DFT results

formula  space group  method  calculated energy band gap [eV]
K2SiSeS2  C2/m  HSE06  3.35
MgCu5  R32  r2SCAN  0.00
Y2SiO4(CO3)  P-1  HSE06  6.88
Na2Ta2P6O21  P6_3/m  HSE06  5.22
Cu8Ni  I4/mmm  r2SCAN  0.00
Cs4AgI3  Cmmm  r2SCAN+rVV10  2.41
C6H10N4O8S2Zn  P-1  HSE06  6.19
C14H13N3O7  P-1  HSE06  2.99